PBEsol on HSE06 geometries gives a pair made of a fluorine-for-oxygen substitution and the hydrogen interstitial in α-quartz SiO2 (charge -1, spin 1/2, about C1 symmetry, nucleus: Si with 1 H at 1.63 Å, 3 O at 1.67 to 1.71 Å, 1 F at 1.68 Å and 1 Si at 2.58 Å, 2.58 Å from the atom with the most spin) (remark: this charge is never the stable one) a net spin on the atom (in its Voronoi cell) of 0.108 electrons.

transition-state theory on ωB97M-V//r²SCAN+rVV10 gives the reaction GeH4(g) + H* → GeH3* + H2(g) (exchange with a surface group; the molecule's Ge atom gives one of its own H atoms to the leaving group, and takes the surface's) at a surface Si atom on Si0.75Ge0.25(001)-2×1 with H surface coverage, in-plane lattice constant fixed to that of Si (ε = −1.0%) (2.36 nm² slab cell) (remark: not checked against measurements; a higher saddle may lie on the way; one random arrangement of the alloy; other bonds change too) a log10 of the rate of crossing the barrier in s⁻¹ (from the gas at 1 Torr, per free site, 400 °C) of -10.3, a log10 of the rate of crossing the barrier in s⁻¹ (from the gas at 1 Torr, per free site, 600 °C) of -6.8, a log10 of the rate of crossing the barrier in s⁻¹ (from the gas at 1 Torr, per free site, 800 °C) of -4.6, a log10 of the rate of crossing the barrier in s⁻¹ (from the gas at 1 Torr, per free site, 1000 °C) of -3.0, a log10 of the rate constant of crossing the barrier in s⁻¹ (from the adsorbed state, 400 °C) of -2.9 and a log10 of the rate constant of crossing the barrier in s⁻¹ (from the adsorbed state, 600 °C) of 0.9.

r²SCAN predicts that interstitial Zn in densified vitreous SiO2 (EF at midgap) (remark: not checked against measurements; the glass is a bond-switching model; no lower charge was tried) has a most stable charge state of 0.00 e.

r²SCAN+rVV10 predicts that polar o-ZrO2 with 6.25% of the cations replaced by Al and 1.56% of the O sites left vacant as compensation ((001) film, in-plane biaxial strain -3%, a single quasi-random Zr30Al2O63 configuration, best (lowest) unconstrained path found for reversing P in 32 f.u.) (remark: not checked against measurements) has a switching barrier of 31.7 meV per formula unit.

r²SCAN predicts that an In atom (bonded to 6 O; 3.81 Å from the defect) at an O vacancy holding two H (charge +2; as one H on metal and a hydroxyl; the missing O was bonded to 1 In and 2 Ga; nearest metals Ga at 1.6 Å, Ga at 2.0 Å, In at 2.6 Å, Ga at 3.2 Å and Ga at 3.3 Å) in amorphous In-Ga-Zn oxide (In:Ga:Zn = 1:4:1) (remark: such values missed their lab check, which had only other elements; a learned potential made the glass) has a quadrupole coupling C_Q of ¹¹⁵In of -195 MHz and a field-gradient asymmetry η of 0.79.

HSE06+rVV10 on r²SCAN+rVV10 geometries predicts that single Ta atom on freestanding pristine hexagonal bilayer SiO2 (remark: not checked against measurements; a lower path may be missing; a trap on the path costs more to leave; assumes that the spin changes freely) has a barrier to pass through the sheet from where it lands of 0.86 eV.

r²SCAN-D4//ωB97X-D3(BJ) gives the gas-phase dissociative electron attachment e⁻ + Si(nBu)Cl2 → SiCl2 + nBu⁻ (remark: not checked against measurements) a thermochemical threshold energy at 0 K of 2.19 eV.

PBEsol predicts that polar o-HfO2 with 6.25% of the cations replaced by La and 1.56% of the O sites left vacant as compensation ((111)-oriented film at -3% biaxial strain, single Hf30La2O63 special quasirandom structure) (remark: not checked against measurements) has a lattice constant a of 5.194 Å, a lattice constant b of 5.006 Å and a lattice constant c of 5.068 Å.

HSE06 on r²SCAN geometries gives an O atom (bonded to 4 Zn; 3.31 Å from the defect) at an O vacancy holding one H (charge -1; as H on metal; the missing O was bonded to 2 In and 2 Zn; nearest metals Zn at 1.6 Å, In at 1.9 Å, Zn at 2.3 Å, In at 2.8 Å and Zn at 3.5 Å) in amorphous In-Ga-Zn-O (In:Ga:Zn = 1:1:2) (remark: such values missed their lab check; a learned potential made the glass; metals trap two of the electrons, and in HSE06 such forms are almost never as stable as charge +1) a quadrupole coupling C_Q of ¹⁷O of 1.91 MHz.

r²SCAN gives an O atom (bonded to 1 In and 2 Ga at 1.86 to 2.16 Å) in a-InGaZnO4 at a low density of 5.53 g/cm³ (quenched, defect-free, sample ID 8) (remark: such values missed their lab check; a learned potential made the glass) a quadrupole coupling C_Q of ¹⁷O of 4.36 MHz and a field-gradient asymmetry η of 0.69.

BEEF-vdW + harmonic transition-state theory on rescaled rev-vdW-DF2 geometries and vibrations gives outward diffusion of F at the Si-terminated CoSi2(111) surface (the most weakly bound atom of an adsorbed layer of 10.1 F atoms/nm² (5 per cell), with the others left on the surface, from its most stable site 2.58 to 5.16 Å deep to that up to 2.58 Å deep) (remark: not checked against measurements; the thin clean slab is slightly more stable with its upper planes slid) a log10 of the rate constant in s⁻¹ (200 °C) of 8.1, a log10 of the rate constant in s⁻¹ (300 °C) of 8.9 and a log10 of the rate constant in s⁻¹ (400 °C) of 9.5.

HSE06 on r²SCAN geometries gives an In atom (bonded to 6 O; to 5 O without the defect; 3.20 Å from the defect) at interstitial H (charge -1; as H on metal; nearest metals Zn at 1.7 Å, Zn at 1.8 Å, In at 2.4 Å, In at 3.2 Å and Ga at 3.2 Å) in amorphous In-Ga-Zn-O (In:Ga:Zn = 4:2:3) (remark: such values missed their lab check, which had only other elements; a learned potential made the glass; usually not the lowest form at this charge; includes a lasting rearrangement of the glass) a quadrupole coupling C_Q of ¹¹⁵In of -235 MHz.

HSE06 on r²SCAN geometries predicts that a Zn atom (bonded to 3 O; to 4 O without the defect; 1.54 Å from the defect) at an O vacancy (charge 0; the missing O was bonded to 2 Ga and 1 Zn; nearest metals Zn at 1.5 Å, Ga at 1.6 Å, Ga at 2.3 Å, Ga at 2.5 Å and Ga at 3.4 Å) in amorphous In-Ga-Zn-O (In:Ga:Zn = 2:1:1) (remark: such values missed their lab check; a learned potential made the glass) has a quadrupole coupling C_Q of ⁶⁷Zn of -8.1 MHz.

r²SCAN molecular dynamics predicts that the recoil ejection of Mg from the surface of bare MgO(100) (kick along the outward normal to the Mg atom, which has 5 Mg-O bonds to the surface and lies 0.04 Å below the highest atom, 1.41 nm² cell at 0 K, one trajectory after a recoil of 12.64 eV) has a rise of the Mg (at 5.45 fs) of 0.54 Å, a rise of the Mg (at 11.26 fs) of 1.07 Å, a rise of the Mg (at 16.7 fs) of 1.52 Å, a rise of the Mg (at 24.54 fs) of 2.05 Å, a rise of the Mg (at 34.73 fs) of 2.57 Å and a rise of the Mg (at 45.5 fs) of 3.01 Å.

r²SCAN + spin-orbit coupling predicts that NbVP (space group Pnma) (DFT-r2SCAN optimised structure, b0 < a0 < c0) has a mean Fermi velocity of 4.07 ×10⁵ m/s.

LC-ωPBE-D3(BJ)/SMD//B3LYP-D4 gives the aqueous cleavage of the Si-Si bond of SiH-Si across the dimer of a nine-atom cage cut from Si(100) and capped with H (a cluster model of silicon) by HF2⁻ (3 further explicit waters, etchant at 1 mol/L, associative path) (remark: this method missed its lab check; the change with temperature is unreliable) a log10 of the Eyring rate per bond in s⁻¹ (80 °C, 1 mol/L of etchant) of -2.8.

r²SCAN+rVV10 predicts that the reaction [C2H5O]* + Hf(MeCp)2Me(OMe) → Me* + [C2H5O]Hf(MeCp)2(OMe) (Hf(MeCp)2Me(OMe) = methoxo(methyl)bis(methylcyclopentadienyl)hafnium) at a full inhibitor layer of ethanol (bound by EtOH → C2H5O* + ½ H2; 4.7 per nm²), less one molecule per cell, on bare Cu(111) surface (lateral cell area: 1.48 nm²) (remark: an unconfirmed saddle) has a reacting Hf-O distance at the transition state of 2.62 Å, a reacting Hf-C distance at the transition state of 2.36 Å and a reacting C-Cu distance at the transition state of 2.42 Å.

HISS predicts that V_N near the Al2O3/GaN(0001) interface (0.9 Å into the GaN from interface 2, the N face, (000-1), of GaN against Al2O3, total charge +2, reaction: H in the N vacancy → the vacancy + H on a nearby anion) (remark: one path at one site in one model; not checked against measurements) has a forward barrier of 2.17 eV.

r²SCAN-D4//ωB97X-D3(BJ) predicts that the product complex of the gas-phase reaction Hf(CH3O)3Cp + SiH3OH → Hf(OSiH3)(CH3O)2Cp + CH3OH (singlet; second reactant: a molecular model of a lone silanol, in its smallest model; surface modeled: silica) (remark: not checked against measurements) has an enthalpy at 298 K relative to the separated reactants of -62.1 kJ/mol.

RPBE on rescaled r²SCAN geometries gives O_i diffusion in Ti5Si3 (space group P63/mcm) (remark: not checked against measurements) a migration barrier for diffusion in three dimensions (without zero-point energy) of 4.34 eV and a migration barrier for diffusion in three dimensions (with zero-point energy from r2SCAN) of 4.33 eV.

PBEsol ΔSCF on HSE06 geometries predicts that the mean line of the regular O atoms inside the amorphous HfO2 in a stack of HfO2/InAs(001) stack (In-terminated substrate) (remark: one small model of the interface) has a core-level O 1s binding energy (from the valence band maximum of InAs, calibrated to one measured line) of 530.26 eV.

rev-vdW-DF2 predicts that a parallel bilayer of SnS2 on ZrS2 midway between AbC AbC and AbC BcA stacking (sites lettered from the bottom, anions in capitals, strained to a common lattice) (remark: not checked against measurements) has an electrostatic potential step (vacuum above minus below) of -13.3 mV.

r²SCAN-D4/SMD//B3LYP-D4 predicts that aq. H2O2 oxidation of Ge(OH)3-SiH3 (Ge-Si bond, SiGe cluster model) (3 extra explicit H2O, [etchant] = 1 M, multistep oxidation pathway) (remark: this method missed its lab check; in ωB97M-V/SMD it lies below a neighboring minimum, so is no barrier from that side) has a Gibbs energy of the fourth transition state relative to the separated reactants (Si-O breaks and H transfer, 25 °C) of 18.1 kJ/mol.

transition-state theory on rev-vdW-DF2//r²SCAN+rVV10 gives the reaction N-Si(SiCl3)Cl2* + NH3 → N-Si(SiCl3)Cl(NH2)* + HCl (co-reactant's ligand exchange; following N-H* + Si2Cl6 → N-Si(SiCl3)Cl2* + HCl; the grafted Si is bonded to one NH of the surface; SiCl3 = trichlorosilyl) on β-Si3N4(0001) with 6.0 surface NH2 and 6.0 surface NH species per square nanometre (1.50 nm² slab cell) (remark: r2SCAN+rVV10 missed its lab check on barriers; the products lie above the transition state; the saddle may be that of another motion) a log10 of the rate constant of crossing the barrier in s⁻¹ (from the adsorbed state, 300 °C) of 8.9 and a log10 of the rate constant of crossing the barrier in s⁻¹ (from the adsorbed state, 400 °C) of 9.7.

PBE0-D3(BJ) on r²SCAN+rVV10 geometries gives one NO molecule in hydrogenated amorphous silicon carbonitride (a-SiCN:H, 21 at.% H, Si46N32C26H28 cell) (remark: not checked against measurements; the glass is a bond-switching model; the search can miss sites where the gas takes an electron or reacts; for the intact gas, which may also react with the glass; in some cells the gas is partly an ion, which semilocal DFT favours, or another electronic state may be lower) a solution energy at the lowest site (from the free gas, negative if bound, median over 5 cells) of -0.21 eV.

r²SCAN+rVV10 gives a freestanding ZrO2 membrane with (100) faces and 8 cation layers, derived from the tetragonal P42/nmc polymorph (Miller indices referred to a 3.6 × 3.6 × 5.2 Å cell, 3 HCl adsorbed per 37 Å² surface cell on each side) (remark: not checked against measurements) a spacing between cation layers 1 and 2 (counted from the surface, mean of both faces) of 1.598 Å, a spacing between cation layers 2 and 3 (counted from the surface, mean of both faces) of 1.918 Å, a spacing between cation layers 3 and 4 (counted from the surface, mean of both faces) of 1.755 Å and a spacing between cation layers 4 and 5 (counted from the surface, mean of both faces) of 1.830 Å.

scalar-relativistic Hartree-Fock predicts that a pair of neutral O and Sr atoms in vacuum (lowest state found, head-on (180° c.m. scattering), c.m. energies) (remark: not checked against measurements) has a distance of closest approach (at 3000 eV) of 0.2777 Å.

rev-vdW-DF2 gives Al(Me-amd)Cl adsorbed on Al-terminated θ-CuAl2(001) (Me-amd: N,N'-dimethylacetamidinate) (remark: this method missed its lab check) a formation energy (against Al(s), CH4(g), NH3(g), HCl(g) and H2(g)) of 0.66 eV.

PBEsol on r²SCAN geometries predicts that glide on (111) with slip vector 1/6[11-2] in BN (space group F-43m) (glide set, 2% biaxial compressive strain in the slip plane) (remark: not checked against measurements) has a unstable stacking fault energy (relaxed only along the normal) of 4139 mJ/m² and a fault energy after the whole slip (relaxed only along the normal) of 121 mJ/m².

r²SCAN+rVV10 predicts that ZrO2:Gd (6.25 cat%) in the monoclinic P21/c phase with compensating V_O on 1.56% of sites (lattice-matched to the polar phase's (001) plane under +2% biaxial strain, own minimum-energy orientation, cation disorder from a single Zr30Gd2O63 SQS) has a mean Born effective charge of Gd of 3.97 e, a mean Born effective charge of Zr of 5.27 e and a mean Born effective charge of O of -2.64 e.

HSE06 predicts that Ti on In's site next to a vacancy of In in bixbyite In2O3 (space group Ia-3) (charge -1, spin 1/2, on the In site with 6 O at a mean 2.18 Å and the In site with 6 O at a mean 2.19 Å, about C1 symmetry, nucleus: In with 6 O at 2.11 to 2.23 Å, 2.23 Å from the atom with the most spin) (remark: this charge is never the stable one) has a quadrupole coupling eQVzz/h of ¹¹⁵In of 159 MHz, a field-gradient asymmetry η of 0.50, a net spin on the atom (in its Voronoi cell) of -0.006 electrons, a net s spin on the atom (in its PAW sphere) of -0.006 electrons, a net p spin on the atom (in its PAW sphere) of -0.005 electrons and a net d spin on the atom (in its PAW sphere) of 0.002 electrons.

HSE06 gives As on Hf's site in monoclinic HfO2 (space group P21/c) (in its lowest form at each charge) (remark: not checked against measurements) a lowest principal value of the elastic dipole (positive if it expands the crystal) (charge -1, Fermi level at the valence band top) of 3.7 eV, a middle principal value of the elastic dipole (positive if it expands the crystal) (charge -1, Fermi level at the valence band top) of 6.4 eV and a highest principal value of the elastic dipole (positive if it expands the crystal) (charge -1, Fermi level at the valence band top) of 11.6 eV.